DFT results

Q: What does GGA-PBEsol give for HfZrO4 in Pc, monoclinic (-1% biaxial strain in the (010) plane)?
A: The mh* (harmonic average over directions) is 2.071 mₑ, the energy difference ΔE with respect to the unstrained lattice is 3.118 meV per atom and the average of the two in-plane principal stresses (tension taken as positive) is -4.179 GPa.